DFT results

Cu5ZnO8 in I-4m2, Ni substituting for Cu (4-fold site), 1 in 10; DFT (r2SCAN) (remark: doubtful: the cells may be in different spin or electronic states, so their differences needn't come from the stated change); density of states within about 0.4 eV of the Fermi level 0.405 states/eV per atom; spin polarisation near the Fermi level -25.52 %; net spin moment of the cell 18.89 μB
BaGa₂Pt₂Sr in P3̄m1, (112̄0)-oriented surface, 4.4-Å-thick slab; r2SCAN+SOC; calculated band gap 0.00 eV
Co3Ir3Cu2Al6 in Pm; DFT (PBEsol); calculated band gap 0.00 eV
Nb₄O₁₅Pb₂Sr₃ in P3m1; mBEEF; mean electron mass 0.90 m_e
Cd₂HgTe₃ in Cmc2₁; DFT (r2SCAN); volume 35.4 Å³/atom
BaWN3 in C2/m, O substituting for N (next to 1 N), 1 in 18; DFT (r2SCAN); substitution energy -0.80 eV
Cu₂Ti₃ in I4/mmm; PET-MAD-S 1.6 (machine-learned potential); elastic constant C44 85.88 GPa; Poisson's ratio (Hill average) 0.315; longitudinal speed of sound in a polycrystal 5.506 km/s; transverse speed of sound in a polycrystal 2.864 km/s; elastic Debye temperature 388.6 K; vs lab value: Cu0.4Ti0.6 (alloy, amorphous): Debye temperature = 306 K (calorimetric, melt-spun ribbon, from low-temperature T^3 term, pulse calorimetry)
Ca₄S₅Sr in C2/m; HISS; calculated band gap 3.91 eV
Co₄PdSe₈ in I4̄m2, point defect Fe_Co, 1/8 substitution; DFT (LDA); density of states within about 0.4 eV of the Fermi level 0.694 states/eV per atom; spin polarisation near the Fermi level -8.31 %; net spin moment of the cell 1.475 μB; largest spin moment on one atom 1.805 μB
Sc2ZrPd in P4/mmm, (110) surface, 4.6 Å film; DFT (PBEsol); density of states within about 0.2 eV of the Fermi level 1.230 states/eV per atom
YCu3O4 in Pm-3n, neutral Cu vacancy, 32-atom cell, from the pure elements; MACE-MPA-0 (machine-learned potential); defect formation energy 0.21 eV
NbTa₃W₄ in Pmmm, point defect Cr_Nb, 1/4 substitution; hybrid DFT (HSE06); density of states within about 0.4 eV of the Fermi level 0.605 states/eV per atom